DFT results

With HSE06 ΔSCF on r2SCAN+rVV10 geometries, we obtain for an F atom (in F2N; bonded to N; F-N 1.39 Å) of reacted NF3 (split into F2N (on N) and F (on Hf)) on aminated (001) surface of monoclinic HfO2 with 3.8 bridging NH2 and 3.8 bridging OH groups per nm² (coverage 0.95 × 10¹⁴ cm⁻²) (remark: its lab check passed, but had no case like this; the surface is metastable, as it has a lower form; other products may be lower; less sure, as electrons probably drifted into a level that the hole pulls down) a core-level F 1s binding energy (from the vacuum level of the adsorbate-free surface, calibrated to one measured line) of 692.35 eV.